Simulation summary

According to r²SCAN+rVV10, Cs2TlPCl6 (Fm-3m) has a mean Bader charge on cesium atoms of 0.89 e, a mean Bader charge on thallium atoms of 0.74 e, a mean Bader charge on phosphorus atoms of 1.18 e and a mean Bader charge on chlorine atoms of -0.62 e.